Calculated properties

crystal & symmetry & theory & result \\
\hline
C15H17NO2 & P-1 & DFT-HSE06 & computed smallest valence-to-conduction band separation at the same k-point 4.28 eV; computed band gap including spin-orbit coupling 4.28 eV \\
hexagonal Sr(SH)I & P63mc & DFT-HSE06 & computed smallest valence-to-conduction band separation at the same k-point 4.90 eV; computed band gap including spin-orbit coupling 4.66 eV; computed lowest direct energy gap with spin–orbit effects 4.78 eV \\
monoclinic K3BiCd2O6 (potassium bismuth cadmium oxide) & C2/m & DFT-HSE06 & computed smallest valence-to-conduction band separation at the same k-point 2.68 eV; computed band gap including spin-orbit coupling 2.57 eV; computed lowest direct energy gap with spin–orbit effects 2.70 eV \\
monoclinic Rb2CdPuSe4 (rubidium cadmium plutonium selenide) & P2/m & DFT-HSE06 & computed smallest valence-to-conduction band separation at the same k-point 1.21 eV \\
triclinic CuSnF6 (copper tin fluoride) & P-1 & DFT-HSE06 & computed smallest valence-to-conduction band separation at the same k-point 4.70 eV; computed band gap including spin-orbit coupling 4.59 eV \\
triclinic Sc(NO3)3·5H2O & P-1 & DFT-HSE06 & computed smallest valence-to-conduction band separation at the same k-point 5.36 eV; computed band gap including spin-orbit coupling 5.36 eV \\
monoclinic Na3Ti2VSe6 (sodium titanium vanadium selenide) & C2/m & DFT-HSE06 & computed smallest valence-to-conduction band separation at the same k-point 0.96 eV \\
K2SrGeO4 & I-4 & DFT-HSE06 & computed smallest valence-to-conduction band separation at the same k-point 4.80 eV; computed band gap including spin-orbit coupling 4.72 eV \\
monoclinic CuAl2(P2O7)2 & P21/c & DFT-HSE06 & computed smallest valence-to-conduction band separation at the same k-point 4.27 eV \\
RbFeBr3 & P-1 & r²SCAN+U+rVV10 & computed smallest valence-to-conduction band separation at the same k-point 3.19 eV \\
triclinic silver bichromate & P-1 & DFT-HSE06 & computed smallest valence-to-conduction band separation at the same k-point 2.55 eV; computed band gap including spin-orbit coupling 2.47 eV \\
monoclinic C8H12O6P2 & P21/c & r²SCAN+rVV10 & computed smallest valence-to-conduction band separation at the same k-point 4.74 eV \\